Computed values

Crystal & Symmetry & Theory & Result \\
\hline
Cu2NpSe5Sr2 & No. 12 & DFT-HSE06 & calculated minimum vertical gap between the valence and conduction bands 1.37 eV \\
AuBr6Rb3 & No. 71 & r2SCAN+rVV10 & calculated E_gap 0.99 eV \\
Bi2In3S7 & No. 36 & r2SCAN+rVV10 & cell volume per atom 24.5 A^3/atom \\
Y6SnGe2S3 & C2/m & DFT-r2SCAN & shortest Y–S distance 2.81 angstrom; shortest Y–Ge distance 2.86 angstrom; shortest Y–Sn distance 2.98 angstrom \\